First-principles data

formula  space group  system  method  remark  top zone-centre optical mode [cm-1]
AlZnSbTe  No. 160  -  PET-OMat-S (machine-learned potential)  without LO-TO splitting  306
Ru7Al  Fm-3m  -  PET-OMat-S (machine-learned potential)  without LO-TO splitting  307
NiFe2Mn  No. 166  -  r2SCAN meta-GGA  without LO-TO splitting  282
PdAl2  Fm-3m  +3.6% biaxial strain in the (001) plane  DFT-LDA  without LO-TO splitting  321